Computed values

DFT-r2SCAN gives MgCu5 (space group R32) a density of states N(E) averaged over approximately E_F ± 0.4 eV of 0.296 states/eV per atom.